Calculated properties

Calculations on a surface Cu atom (bonded to 8 Cu, and to N of the adsorbate; 0.3 Å above the adsorbate-free surface's top heavy atom) beside intact adsorbed HfCp(NMe2)3 on bare Cu(100) (coverage 0.99 per nm²) with RPBE ΔSCF on r2SCAN+rVV10 geometries (remark: its lab check passed, but had no case like this) yield a Cu 2p3/2 core-level binding energy relative to E_F (calibrated against one experimental peak) of 932.58 eV and a XPS chemical shift of Cu 2p3/2 from the substrate component of -0.23 eV. With HSE06 ΔSCF on r2SCAN+rVV10 geometries, we obtain for a surface Cu atom (bonded to 2 H and O, and to C of the adsorbate; 0.6 Å below the adsorbate-free surface's top heavy atom) beside reacted AlMe2(OiPr) (split into C4H10AlO (on Cu and O) and CH3 (on O)) on bare Cu2O(111) (coverage 0.81 per nm²) (remark: its lab check passed, but had no case like this; another termination may be more stable; the surface is metastable, as it has a lower form; includes a rearrangement of the slab; its calibration, in a metal, may not carry over; other products may be lower; less sure for a transition metal in a compound) a Cu 2p3/2 core ionization energy (relative to the vacuum level of the surface with no adsorbate, calibrated using one experimental peak) of 938.22 eV.